First-principles data

Calculations on CdCl2 (R-3m) (+2% biaxial strain in the (0001) plane) with PBE+D3(BJ) yield an E_strained − E_unstrained of 3.927 meV per atom and a mean in-plane stress (negative in compression) of 1.224 GPa. Calculations on FePtPdNi (Pmmm, no. 47) ((010) plane strained biaxially by +1.2%) with PBE yield a calculated E_gap of 0.00 eV. With PBE, we obtain for ordered Ge0.25Si0.75O2 (Pmmm, no. 47) (uniaxial strain ∥ [001]: -1%) a calculated E_gap of 4.04 eV. With PBEsol, we obtain for a sheet of InSbSeTe2 (remark: without LO-TO splitting) a maximum zone-center phonon frequency (no LO-TO splitting) of 182 cm⁻¹. With GLLB-SC, we obtain for NaAlTe2 (I4/mcm, no. 140) (-1.5% (001) biaxial strain, out-of-plane dimension fixed) (remark: doubtful) a direction-averaged hole mass mh (harmonic mean) of 0.505 m_0. Calculations on K2PdC2 (P-3m1, no. 164) with PET-MAD-S 1.6 (machine-learned potential) yield an average volume per atom of 23.8 Å^3/atom. Calculations on B2 CoAl (Pm-3m) (+1% biaxial strain in the (001) plane) with LDA yield an average volume per atom of 11.0 Å^3/atom. With MACE-MPA-0 (machine-learned potential), we obtain for RuFe2Pd (P4/mmm) (-1.6% uniaxial strain along [100]) an average volume per atom of 13.7 Å^3/atom. Calculations on TaSbO5 (Pmc21, no. 26) with PBE yield a ρ_calc of 5.607 g/cc, an avg. NN distance rNN of 1.908 Å, a lattice constant a of 3.545 Å, a unit cell dimension b of 5.087 Å, a lattice parameter c of 12.57 Å and a Sb-site bond length averaged over the 5 nearest neighbours of 1.962 Å. Calculations on double perovskite Cs2AgInF6 (Fm-3m) (-1.5% uniaxial strain along [001]) with r2SCAN (remark: doubtful) yield a direction-averaged hole mass mh (harmonic mean) of 2.106 m_0. With PBE, we obtain for ZrTaMn (Imma, no. 74) (-3% (010) biaxial strain, out-of-plane dimension fixed) a D(E) averaged from about 0.2 eV below to about 0.2 eV above EF of 0.781 states/eV per atom, an E_strained − E_unstrained of 41.04 meV per atom and a mean in-plane stress (negative in compression) of -13.25 GPa. With HSEsol, we obtain for ordered Ta0.5Nb0.5P (P1, no. 1) (Cm ordered phase) (remark: doubtful: the step to a band edge, which was taken from another method's bands, may not hold here) a calculated E_gap of 0.00 eV. When unstrained Ta2O5 (phase not stated) is measured, the electronic permittivity is 4.84 (refractive index squared) and the refractive index is 2.24 (single crystal, at 514.5 nm). With PBE, we obtain for Ta2O5 (Cmmm, no. 65) (uniaxially strained by +2% along [010], zero transverse strain) a minimum optical phonon frequency ω_min at the Γ point (imaginary modes negative) of 22.62 cm⁻¹, a mean high-frequency relative permittivity of 5.459 and a static refractive index n(0) averaged over directions of 2.336. Experiment gives unstrained MgGeN2 (Pna21) a density of 4.41 g/cm³ (X-ray density, X-ray powder diffraction). With PBE, we obtain for MgGeN2 (R3m, no. 160) ((0001) plane strained biaxially by -1%) a lattice constant a of 3.202 Å, a lattice parameter c of 16.39 Å, a ρ_calc of 4.277 g/cc, an avg. NN distance rNN of 1.885 Å, a shortest center-to-vertex distance in the Mg coordination polyhedron of 1.997 Å and a maximum first-shell Mg–neighbour separation r_max of 2.163 Å. Calculations on Ga4NP2As (R3m) with PET-OMat-S (machine-learned potential) yield an average volume per atom of 19.2 Å^3/atom. With PET-OMAD-S+D3(BJ) (machine-learned potential), we obtain for Li2RhGaO4 (P-3m1, no. 164) an average volume per atom of 11.0 Å^3/atom.